Zr on the Al site at the 180° domain boundary on the (213̄0) plane in wurtzite AlN, an IDB* with a kink every 2½ cells, whose step moves those kinks, charge +1, one defect per 123 Å² of wall | PBEsol on r2SCAN+rVV10 geometries (remark: not checked against measurements) | ΔE‡ for motion of the undefected domain wall, same area of wall: 1.397 eV